First-principles data

rigid-ion Morse (force field) gives MgZn2O3 [Cm] an atomic volume of 11.8 Å3/atom.
MEAM (force field) gives hcp Mg [P63/mmc] a bulk elastic modulus of 37 GPa. In the lab, Mg (P63/mmc) shows a bulk modulus of 35.4 GPa (isothermal).
DFT (r2SCAN) predicts that Al2TaNbO8 [Immm] has an E_form of -3.14 eV/atom.
DFT (LDA) predicts that ZnZrI6 [R3] (under +1.5% shear between [11-20] and [1-100]) has a hole effective mass (harmonic mean over directions) of 0.497 m0, a strain energy of 0.282 meV atom⁻¹ and a shear stress component of 0.178 GPa.
revTPSS predicts that MoAg [Cmmm] (ε_[100] = -3%, uniaxial) has a N(E) within ~0.2 eV of EF of 0.661 states/eV per atom and a mean Fermi velocity ⟨vF⟩ of 5.655 10⁵ m/s.
DFT (PBEsol) gives MnNiP [P-62m] (+2.4% biaxial strain in the (10-10) plane) a lattice constant c of 3.482 Å, a mass density of 7.118 g/cm³, an average distance from each atom to its closest neighbor of 2.231 Å, a shortest Ni–X distance (X in the first shell) of 2.169 Å, a distance from nickel to the furthest atom in its first coordination sphere of 2.317 Å and a lattice strain Δd/d0 of the (10-10) planes of -2.011 %.
SCAN gives MgFe2O4 [I41/amd] a magnetization M of 0.00 μ_B/atom. In the lab, MgFe2O4 (spinel, Fd-3m) shows a saturation moment per atom of 0.157 μB.
SevenNet-l3i5 (machine-learned potential) predicts that Ca4PNbS8 [C2/m] has an atomic volume of 22.6 Å3/atom.